Si27C18O45H54 supercell representing low-k OSG (SiCOH) with 2 terminal methyls per 3 Si, reaction Si-O + H2 → Si-H + H-O of one molecule with one Si-O bond, scissile bond of 1.64 Å chosen to give a low-energy transition structure, attacked Si center bearing 3 O and 1 C, departing O 2-fold coordinated by Si with a bond angle of 127°
functional: r²SCAN on r²SCAN+rVV10 geometries
remark: the same calculation in r2SCAN+rVV10 missed its lab check on reaction energies; the glass is a bond-switching model
reaction energy (from the free gas and the empty glass, negative if favourable): 1.15 eV

MoI4* + H* → MoI3* + HI* on Si-terminated tetragonal MoSi2(112)
functional: RPBE//rev-vdW-DF2
remark: this method puts whole depositions too far uphill
reaction energy (each species adsorbed separately): -0.31 eV

elementary step CH3C* → CH3* + C* on RuAl(100) with Al termination
functional: r²SCAN+rVV10//rev-vdW-DF2
remark: not checked against measurements
reaction energy (each species adsorbed separately): 0.00 eV

the reaction CO2* → CO* + O* on Al-terminated θ-CuAl2(001)
functional: optB88-vdW//rev-vdW-DF2
remark: not checked against measurements
reaction energy (each species adsorbed separately): -0.83 eV

reaction Rh(hfac)(CO)2* → Rh(CF3C(O)CC(CF3)O)(CO)2* + H* on Rh(111), hfac: hexafluoroacetylacetonate
functional: RPBE//rev-vdW-DF2
remark: this method puts whole depositions too far uphill
reaction energy (each species adsorbed separately): 0.26 eV

CH3O* → CH3* + O* on the Sc/Si-terminated ScSi(010) surface (lattice constants c < a < b)
functional: RPBE//rev-vdW-DF2
remark: not checked against measurements; the program warned about an electronic state
reaction energy (each species adsorbed separately): -0.73 eV

amorphous Si3N4 film surface with NH2 and NH site densities of 4.3 and 4.3 nm⁻², respectively, reaction [CHO2]* + HfCl4 → Cl* + [CHO2]HfCl3 at a full inhibitor layer of HCOOH (bound by HCOOH + NH2* → CHO2* + NH3; 4.3 per nm²), less one molecule per cell,, 1.16 nm² supercell
functional: HSE06-D3(BJ)//r²SCAN+rVV10
remark: not checked against measurements; its edge-sharing tetrahedra may be unusually reactive; one patch of a glass that a learned potential made; the slab has a lower form
reaction energy (from the separated reactants to the adsorbed products): -1.00 eV
reaction energy (from the separated reactants to the separated products): 0.28 eV

the reaction CH3CH2CH2* → CH3CH2CH* + H* on N/Ti-terminated TiN(100)
functional: rev-vdW-DF2
remark: not checked against measurements
reaction energy (each species adsorbed separately): 1.31 eV

surface reaction CH3C(C)O_ads → CH2C(C)O_ads + H_ads on single-crystal Mo(110)
functional: r²SCAN+rVV10//rev-vdW-DF2
remark: not checked against measurements
reaction energy (each species adsorbed separately): -0.32 eV

LaAlO3 glass, reaction La-O + NH3 → La-NH2 + H-O of one molecule with one La-O bond, at one 2.37 Å bond picked for a low product, with the attacked La bonded to 6 O, and the leaving O to 4 La at angles of 96°, 115° and 138° to the bond
functional: r²SCAN+rVV10
remark: this method missed its lab check on reaction energies; a learned potential made the glass; other bonds change too; the search is unsure in glasses with a metal; the attacked bond doesn't fully break
reaction energy (from the free gas and the empty glass, negative if favourable): -0.80 eV

a-Al2O3 with a surface OH coverage of 7.2 per nm², reaction OctPO3H2 → C8H18O3P* + H* (by O-H scission; OctPO3H2 = octylphosphonic acid), 2.22 nm² supercell
functional: r²SCAN+rVV10
remark: not checked against measurements; one patch of a glass that a learned potential made; other bonds change too; the slab has a lower form
reaction energy (from the separated reactants to the adsorbed products, with the surface annealed): -2.74 eV

bare 4H-SiC(11-20), etch step CH3F(g) → CH3 (on 1 Si) + F (on 1 Si) (CH3F breaking its C-F bond), 1.07 nm² surface cell
functional: RPBE//r²SCAN+rVV10
remark: not checked against measurements; its electronic state is in doubt
reaction energy (from the separated reactants to the product): -2.25 eV

step Al(Me-amd)I2_ads → Al(Me-amd)I_ads + I_ads over Al/Sc-terminated Al3Sc(111), Me-amd: N,N'-dimethylacetamidinate
functional: r²SCAN+rVV10//rev-vdW-DF2
remark: this method puts whole depositions too far uphill; an adsorbate has partly split
reaction energy (each species adsorbed separately): -0.20 eV

the reaction CH3CHC* → CH2CHC* + H* on Ru(10-11)
functional: r²SCAN+rVV10//rev-vdW-DF2
remark: not checked against measurements
reaction energy (each species adsorbed separately): -0.60 eV

SiCl3I* → SiCl2I* + Cl* on the Si-terminated CoSi2(111) surface
functional: r²SCAN+rVV10//rev-vdW-DF2
remark: not checked against measurements
reaction energy (each species adsorbed separately): -1.09 eV

Si(111), with one H on each top Si atom, etch step (*Si)GeF3 + F(g) → *Si• + GeF4(g) (F• breaking the last Ge-Si back bond, from the Ge side), 1.15 nm² cell
functional: RPBE//r²SCAN+rVV10
remark: not checked against measurements
reaction energy (from the separated reactants to the separated products): -2.45 eV

hydrogenated amorphous silicon carbonitride (SiCN:H) with 39% H (modelled as Si36N22C28H54), reaction Si-C + H2O → Si-OH + H-C of one molecule with one Si-C bond, at one 1.9 Å bond picked as typical, with the attacked Si bonded to 1 N and 3 C, and the leaving C to 1 H and 3 Si at angles of 104°, 110° and 121° to the bond
functional: rev-vdW-DF2 on r²SCAN+rVV10 geometries
remark: the same calculation in r2SCAN+rVV10 missed its lab check on reaction energies; the glass is a bond-switching model
reaction energy (from the free gas and the empty glass, negative if favourable): 1.11 eV

scission of SiClI2* into SiClI* and I* on the (011) face of IrSi terminated by Si (axes b < a < c)
functional: optB88-vdW//rev-vdW-DF2
remark: not checked against measurements
reaction energy (each species adsorbed separately): -0.70 eV

dissociation of adsorbed Ti(CH3) into adsorbed Ti(CH2) and an adsorbed H atom on Al-terminated γ-TiAl(110)
functional: r²SCAN+rVV10//rev-vdW-DF2
remark: this method puts whole depositions too far uphill; the energy of spin polarization is rev-vdW-DF2's; the slab's lower magnetic state isn't used
reaction energy (each species adsorbed separately): -0.27 eV

non-crystalline SiO2 with 1 mol of OH per 6 mol of Si (simulation cell Si36O75H6), reaction Si-OH + HCl → Si-Cl + H2O of one molecule with one Si-OH bond, search over bonds of this kind, lowest result
functional: PBE0-D3(BJ) on r²SCAN+rVV10 geometries
remark: the same calculation in r2SCAN+rVV10 missed its lab check on reaction energies; the glass is a bond-switching model
reaction energy (from the free gas and the empty glass, with the by-product removed to the gas, negative if favourable): 0.06 eV

a-Si:H with 10 at.% H (H12Si108 model), reaction Si-Si + HF → Si-F + H-Si of one molecule with one Si-Si bond, at one 2.43 Å bond picked for a low product, with the attacked Si bonded to 4 Si, and the leaving Si to 4 Si at angles of 62°, 91° and 119° to the bond
functional: r²SCAN on r²SCAN+rVV10 geometries
remark: the same calculation in r2SCAN+rVV10 missed its lab check on reaction energies; a learned potential made the glass; some cells of the glass have a lower form
reaction energy (from the free gas and the empty glass, negative if favourable): -2.18 eV

decomposition of adsorbed CH3CCH to adsorbed CH3CC and adsorbed H on the nitrogen-terminated (10-11) face of ε-TaN
functional: RPBE//rev-vdW-DF2
remark: not checked against measurements
reaction energy (each species adsorbed separately): 0.01 eV

Hf2Si2O5N2 glass, reaction Si-N + H2O → Si-OH + H-N of one molecule with one Si-N bond, one representative 1.7 Å bond, attacked Si coordinated by 2 O and 2 N, leaving N by 3 Si at 122° and 123° to that bond
functional: PBE0-D3(BJ) on r²SCAN+rVV10 geometries
remark: the same calculation in r2SCAN+rVV10 missed its lab check on reaction energies; a learned potential made the glass; other bonds change too; the search is unsure in glasses with a metal; the attacked bond doesn't fully break
reaction energy (from the free gas and the empty glass, negative if favourable): 0.39 eV

CH2CN* + O* -> CHCN* + OH* on W (110)
functional: rev-vdW-DF2
remark: not checked against measurements
reaction energy (each species adsorbed separately): 1.02 eV

(101)-oriented alpha-cristobalite SiO2 with a silanol number of 4.9 OH/nm2 (all single silanols), reaction O-AlBr2* + H → O-AlBr* + HBr (ligand's removal by a hydrogen atom; following O-H* + AlBr3 → O-AlBr2* + HBr; the grafted Al is bonded to one O and one OH of the surface), 1.63 nm² supercell
functional: rev-vdW-DF2//r²SCAN+rVV10
remark: not checked against measurements
reaction energy (from the separated reactants to the separated products): 0.63 eV
reaction energy (from the separated reactants to the adsorbed products, before desorption): 0.30 eV
desorption energy of the gaseous product: 0.33 eV

methyl-terminated OSG (SiCOH) with Me/Si = 1.0 (Si22C22O33H66 cell), reaction Si-CH3 + H2O → Si-OH + CH4 of one molecule with one Si-CH3 bond, attack at the Si of one SiO3C1 unit, 1.84 Å bond taken as typical, leaving C attached to 3 H and 1 Si at 109°, 111° and 113° to this bond
functional: rev-vdW-DF2 on r²SCAN+rVV10 geometries
remark: the same calculation in r2SCAN+rVV10 missed its lab check on reaction energies; the glass is a bond-switching model
reaction energy (from the free gas and the empty glass, with the by-product removed to the gas, negative if favourable): -1.07 eV

the reaction cod* → cyclo[CCH2CH2CHCHCH2CH2CH]* + H* on Ir(211), cod: 1,5-cyclooctadiene
functional: RPBE//rev-vdW-DF2
remark: not checked against measurements
reaction energy (each species adsorbed separately): -0.30 eV

SiCl2CH3* → CH3* + SiCl2* on Si-terminated NbSi2(10-12)
functional: optB88-vdW//rev-vdW-DF2
remark: not checked against measurements
reaction energy (each species adsorbed separately): 0.03 eV

OH-terminated amorphous InGaZnO4 (6.9 OH/nm²), reaction O-H* + O-SiH2(NEt2)* → (O)2SiH2* + HNEt2 (later ligand exchange; following O-H* + SiH2(NEt2)2 → O-SiH2(NEt2)* + HNEt2; the grafted Si is bonded to one O of the surface), 1.16 nm² surface cell
functional: rev-vdW-DF2//r²SCAN+rVV10
remark: not checked against measurements; may be largely strain; one patch of a glass that a learned potential made
reaction energy (to the separated products): 1.49 eV
reaction energy (to the adsorbed products, before desorption): 0.68 eV
desorption energy of the gaseous product: 0.81 eV

the reaction CH3NH* → CH3N* + H* on Al-terminated Al3Ti(110)
functional: optB88-vdW//rev-vdW-DF2
remark: not checked against measurements
reaction energy (each species adsorbed separately): -0.18 eV

surface step SiCl2F2(ads) → SiClF2(ads) + Cl(ads) on CsCl-structured RuSi(110) with mixed Ru/Si termination
functional: RPBE//rev-vdW-DF2
remark: not checked against measurements
reaction energy (each species adsorbed separately): -0.47 eV

the reaction cyclo[C(CH2CH3)(O)CHCHCHCH]* → CH3CH2C(O)CHCHCHCH* on Co(0001)
functional: optB88-vdW//rev-vdW-DF2
remark: not checked against measurements
reaction energy (each species adsorbed separately): -0.19 eV